Calculated properties

| Crystal | Space group | Case | Theory | Remark | Static dielectric constant κ |
|---|---|---|---|---|---|
| InGaSTe2 | Cc, monoclinic | - | r2SCAN+D3(BJ)-ATM | - | 11.6 |
| Be2Zn3CdS4Te2 | P1, triclinic | - | r2SCAN | - | 9.7 |
| ScAlB2N4 | Pm | - | PBEsol | - | 42.9 |
| Th2N2Se | P-3m1 | -2% uniaxial strain along [1-100] | PBEsol | - | 21.2 |
| BaSrCa4P4 | C2/m, monoclinic | - | PBEsol | - | 15.4 |
| NaIrSe2 | R-3m, rhombohedral | - | PBEsol | doubtful | 16.4 |
| Li2SrTiO4 | I-42m, tetragonal | - | r2SCAN | - | 9.6 |
| BaCdTiSe4 | P4/nbm, tetragonal | - | r2SCAN | - | 8.2 |
| LiYPdSi | F-43m, cubic | - | PBEsol | doubtful | 25.5 |
| Mg4TaNbN6 | Cm, monoclinic | at 2.5 GPa | r2SCAN | - | 36.6 |
| Fr2NaBiH2F4 | I4/mmm, tetragonal | - | PBEsol | - | 12.1 |
| CaCdAsH | P63mc | +0.5% uniaxial strain along [11-20] | r2SCAN+D3(BJ) | - | 15.1 |